Computed values

HSE run on CuAu3F9 (space group C2221, orthorhombic) finished: largest unsigned sphere-projected magnetic moment among copper sites = 0.83 μB
HSE run on YScCr2O8 (space group F222, orthorhombic) finished: largest unsigned sphere-projected magnetic moment among chromium sites = 0.80 μB
HSE run on SrIn2CrBr6 (space group P-1, triclinic) finished: largest unsigned sphere-projected magnetic moment among chromium sites = 3.56 μB
HSE run on KMn3AlO8 (space group Cm, monoclinic) finished: largest unsigned sphere-projected magnetic moment among manganese sites = 2.62 μB
HSE run on HgFe2Cl8 (space group C2/m) finished: largest unsigned sphere-projected magnetic moment among iron sites = 3.90 μB, largest unsigned sphere-projected magnetic moment among chlorine sites = 0.19 μB
HSE run on K2NbBr4Cl2 (space group C2/m, monoclinic) finished: largest unsigned sphere-projected magnetic moment among niobium sites = 0.62 μB
HSE run on CsNiPdF5 (space group Imma, orthorhombic) finished: largest unsigned sphere-projected magnetic moment among nickel sites = 1.76 μB
HSE run on CaTiW(PO4)3 (space group Cc, monoclinic) finished: largest unsigned sphere-projected magnetic moment among tungsten sites = 0.91 μB, largest unsigned sphere-projected magnetic moment among titanium sites = 0.70 μB
HSE run on Ag2(O2)F3 (space group P-1, triclinic) finished: largest unsigned sphere-projected magnetic moment among oxygen sites = 0.52 μB, largest unsigned sphere-projected magnetic moment among silver sites = 0.23 μB, largest unsigned sphere-projected magnetic moment among fluorine sites = 0.15 μB
HSE run on Na5Np3O12 (space group P-62m, hexagonal) finished: largest unsigned sphere-projected magnetic moment among neptunium sites = 0.89 μB
HSE run on Fe5O8 (space group C2/m, monoclinic) finished: largest unsigned sphere-projected magnetic moment among iron sites = 3.96 μB, largest unsigned sphere-projected magnetic moment among oxygen sites = 0.18 μB
HSE run on AgF2 (space group Pbcn) finished: largest unsigned sphere-projected magnetic moment among silver sites = 0.59 μB [lab value: AgF2 (orthorhombic, Pbca): ordered moment 0.66 μB (for Ag, 4.2 K)]